Sc2SiS (space group R-3m, No. 166) by r2SCAN meta-GGA → density 3.24 g/cm^3, E_compound − E_competing phases 81 meV atom⁻¹, cohesion energy 5.34 eV atom⁻¹, DOS at E_F 0.24 per eV per atom
Hg3WO6 (space group P-1, No. 2) by r2SCAN+rVV10 → density 9.74 g/cm^3, E_compound − E_competing phases 64 meV atom⁻¹, cohesion energy 3.93 eV atom⁻¹